DFT results

formula	space group	case	method	E_vac − E_VBM [eV]
PbSr3Te4(110) slab	P4/mmm	6.6 Å film	vdW-DF2	4.96
AlVO4	Cmcm	(110) surface, 9.1 Å film	hybrid DFT (HSE06)	8.92
CdS2TeZn2(11-20) slab	P3m1	4.1 Å film	DFT-PBEsol	5.78
potassium tantalum oxide (KTaO3)	R-3	(10-11) slab, 13.6 Å film	MS0	5.94